At the RPBE ΔSCF on r²SCAN+rVV10 geometries level, a surface Ru atom (bonded to 6 Al and 4 Ru, and to Cl of the adsorbate; level with the adsorbate-free surface's top heavy atom; one of 2 alike) beside reacted InCl3 (split into ClIn (on Ru) and 2 × Cl (on Al and Ru)) on bare RuAl(110) (coverage 1.00 per nm²) (remark: its lab check passed, but had no case like this; other products may be lower) shows a ΔBE(Ru 3d5/2) vs. the substrate peak of -0.01 eV.